DFT results

* Al2As2Ge2Sr (space group R-3m), (01-18) face: r2SCAN+rVV10 surface energy 1.04 J/m2
* NiTa2O6 (nickel tantalate) (space group Pbcn): r2SCAN+U spin-phonon shift at Γ 1 cm⁻¹, lowest optical vibration at Γ in either order 28 cm⁻¹
* Sn2SbAs (space group R-3m), spin-orbit: if heavy: Eliashberg theory (on r2SCAN's linear response, with PBEsol's spin-orbit correction) coherence length without defects in r2SCAN, with any correction for spin-orbit coupling 791 nm, spread of the superconducting gap over the Fermi surface in r2SCAN, with any correction for spin-orbit coupling 21 %, product of λ and the phonons' mean square energy in r2SCAN, with any correction for spin-orbit coupling 86 meV²
* P4SZn3 (space group Pna2_1): r2SCANh volume 20.0 Å³/atom
* MgO6PtTe (space group P4_2nm): HSE06 net magnetic moment 0.00 μB/atom
* NiS2Zr (space group P3m1), start: HSE06, carriers: electrons: G₀W₀@HSE06, with spin-orbit coupling where it matters, at 300 K density-of-states mass of the electrons by G0W0 3.04 mₑ
* Ca3Sc4Bi4 (space group Immm): r2SCAN shear modulus 25 GPa, Young's modulus 65 GPa
* C17Si16 (space group P31m): r2SCAN static dielectric constant 9.9
* Ac2S2Te3 (space group Cmcm): r2SCAN volume 30.6 Å³/atom
* In8O15Sn2 (space group C2/c): HSE06 theoretical band gap 0.00 eV
* In3Al2BiSb4 (space group R3m), (11-23) surface: r2SCAN+rVV10 surface energy 0.62 J/m2
* AlGa4In3S8Se12 (space group P1): at 0 K, r2SCAN+rVV10 largest clamped Pockels coefficient r 1.53 pm/V, largest clamped n³r 23.1 pm/V, clamped n³r over the permittivity along the field in the best direction 2.77 pm/V